## β-ZnP2 in P21/c, electrons
HSE06 with spin–orbit coupling results
Seebeck coefficient at 900 K (doping 1e+18 per cm³): -668 μV/K
Seebeck coefficient at 900 K (doping 1e+19 per cm³): -471 μV/K
Seebeck coefficient at 900 K (doping 1e+20 per cm³): -280 μV/K
Seebeck coefficient at 900 K (doping 1e+21 per cm³): -103 μV/K

## monoclinic ZnVO3F in #11
r²SCAN results
mean phonon frequency (Zn): 157 cm-1
mean phonon frequency (V): 379 cm-1
mean phonon frequency (O): 446 cm-1
mean phonon frequency (F): 288 cm-1

## κ-Ga2O3 in Pna21
r²SCAN results
strongest Raman line: 413 cm-1
strongest Raman line percent of area: 8
strongest Raman line efficiency: 7.0 ×10⁻⁹ per cm per sr
total Raman efficiency: 93 ×10⁻⁹ per cm per sr
mean electronic permittivity: 3.88
measured: Ga2O3 (β, C2/m): electronic permittivity 3.53

## tetragonal La2MoO6 in #142, positive charge carriers (holes)
r2SCAN with spin–orbit coupling results
Seebeck coefficient at 900 K (doping 1e+18 per cm³): 834 μV/K
Seebeck coefficient at 900 K (doping 1e+19 per cm³): 636 μV/K
Seebeck coefficient at 900 K (doping 1e+20 per cm³): 437 μV/K
Seebeck coefficient at 900 K (doping 1e+21 per cm³): 237 μV/K

## orthorhombic NaCu2NbS4 in #40
r²SCAN results
energy above hull: 24 meV/atom
cohesive energy: 4.28 eV/atom
density: 3.22 g/cm³

## triclinic PtSi3As2 in #1, positive charge carriers (holes)
HSE06 with spin–orbit coupling results
Seebeck coefficient at 300 K (doping 1e+18 per cm³): 479 μV/K
Seebeck coefficient at 300 K (doping 1e+19 per cm³): 291 μV/K
Seebeck coefficient at 300 K (doping 1e+20 per cm³): 140 μV/K
Seebeck coefficient at 300 K (doping 1e+21 per cm³): 41 μV/K

## monoclinic Y(SeO4)F in #12
r²SCAN results
rms displacement at 298 K (Y, a): 0.078 Å
rms displacement at 298 K (Y, b): 0.094 Å
rms displacement at 298 K (Y, c): 0.080 Å
rms displacement at 298 K (Se, a): 0.076 Å
rms displacement at 298 K (Se, b): 0.100 Å
rms displacement at 298 K (Se, c): 0.069 Å

## hexagonal Eu7Cl2F12 in #174
r2SCAN and HSE06 results
remark: signs depend on the cell's orientation
piezoelectric strain coefficient (d11): 3.5 pC/N
piezoelectric strain coefficient (d22): 2.2 pC/N

## monoclinic Bi2GeO5 in #8
r²SCAN results
remark: signs depend on the cell's orientation
piezoelectric strain coefficient (d31): 8.1 pC/N
piezoelectric strain coefficient (d32): 11.9 pC/N
piezoelectric strain coefficient (d33): -43.8 pC/N
piezoelectric strain coefficient (d35): -24.2 pC/N

## YInSe3 in R3m
r2SCAN+rVV10 results
mean on site force constant (Y): 133 N/m
mean on site force constant (In): 137 N/m
mean on site force constant (Se): 106 N/m

## orthorhombic BaPr2NiO5 in #71
r2SCAN+U results
nearest neighbours (Ni–O): 1.93 Å
nearest neighbours (Pr–O): 2.39 Å
nearest neighbours (Ba–O): 2.99 Å

## triclinic AsTeSe2 in #1
r²SCAN results
remark: signs depend on the cell's orientation
second-harmonic coefficient (d22): 9.75 pm/V
second-harmonic coefficient (d32): -9.02 pm/V
second-harmonic coefficient (d16): 3.38 pm/V
second-harmonic coefficient (d13): 0.73 pm/V